First-principles data

Q: What does DFT (LDA) give for WReS4 in Cm (remark: doubtful: it includes the strain energy of another functional's geometry)?
A: The energy of formation is -0.73 eV per atom.